DFT results

According to GGA-PBEsol, S substituting for Se (next to 1 In and 2 Sb) in Ba2InSbSe5 (P21) (1 in 20) has an energy of substitution of -0.05 eV.